Simulation summary

Calculations on Te substituting for Cl (site 2 of 3) in Cs5Nb2S4Cl9 (space group Immm) (1 in 18) with r2SCAN+D3(BJ) yield a net spin moment of the cell of 1 μB and a largest spin moment on one atom of 0.348 μB.
Calculations on the (110) surface of ordered Mg0.8Zn0.2In (space group P4/mmm, No. 123) (8.9 Å film) with r2SCAN+SOC (remark: doubtful: it includes the strain energy of another functional's geometry) yield a surface energy of 0.62 J/m2.
Calculations on MnNi14As (space group P4/mmm, No. 123) with DFT-HSE06 yield a largest spin moment on one atom of 3.953 μB.
With DFT-r2SCAN, we obtain for the (001) surface of Mg2Ir3Zn6 (space group C2/m) (9.5 Å film) a mean distance to the nearest neighbour of 2.511 Å, a distance between the film's outermost nuclei of 9.211 Å and a shortest distance between two atoms of 2.452 Å.
Calculations on the (100) surface of SrNi2Sb2 (space group P4/nmm, No. 129) (4.5 Å film) with PBEsol+DMFT yield a largest lasting moment of a d shell in the paramagnet of 0.151 μB, a largest instantaneous moment of a d shell of 0.982 μB and a mass enhancement of the quasiparticles of 1.370.
Calculations on a two-dimensional (2D) nanosheet of Hf3VS2Se6 (space group Cm, No. 8) (2 layers) with r2SCAN+D3(BJ)-ATM yield a density of states within about 0.2 eV of the Fermi level of 0.201 states/eV per atom, a spin polarisation near the Fermi level of 70.89 % and a largest spin moment on one atom of 1.292 μB.
Calculations on CaMgIn (space group P4/nmm, No. 129) with WC (remark: doubtful) yield a density of states within about 0.2 eV of the Fermi level of 0.438 states/eV per atom.
Calculations on a neutral As-on-Mn antisite defect in H2MnAsO5 (space group C2/c, No. 15) (36-atom cell, from the pure elements) with DFT (LDA) (remark: not the ground state; doubtful: it includes the strain energy of another functional's geometry) yield a formation energy of 1.71 eV.
Calculations on a neutral Se-on-Sc antisite defect (site 2 of 3) in Sc5Se8 (space group C2/m, No. 12) (26-atom cell) with TASK yield a density of states within about 0.4 eV of the Fermi level of 0.310 states/eV per atom.
With DFT-PBEsol, we obtain for ordered FeSi1.25Ge0.75 (space group C2, No. 5) a bulk modulus of 143 GPa.
With DFT-HSE06, we obtain for the (010) surface of CeRuSn (space group C2/m, No. 12) (4.8 Å film) (remark: doubtful: it includes the strain energy of another functional's geometry) a surface energy of 1.16 J/m2.
Calculations on a neutral Ru vacancy (site 2 of 3) in MnRu5Al4 (space group P4/mmm, No. 123) (40-atom cell, from the pure elements) with DFT-PBEsol yield a formation energy of 2.13 eV.
Calculations on a substitutional Hf impurity at the Ca site in CaScSe2 (space group P4/mmm, No. 123) (1 in 8) with DFT-r2SCAN yield a density of states within about 0.4 eV of the Fermi level of 0.403 states/eV per atom.
With DFT-PBEsol, we obtain for the (10-10) surface of BaLa2Se3 (space group P-3m1, No. 164) (7.5 Å film) a work function of 3.33 eV.
Calculations on a substitutional Sb impurity at the S site in Li2PbSnS2Se2 (space group C2, No. 5) (1 in 8) with optB88-vdW yield a net spin moment of the cell of 0.997 μB and a largest spin moment on one atom of 0.266 μB.
Calculations on a two-dimensional (2D) nanosheet of Hf2TiSe4Te2 (space group Cm, No. 8) (2 layers) with r2SCAN+D3(BJ) yield a density of states within about 0.2 eV of the Fermi level of 0.211 states/eV per atom.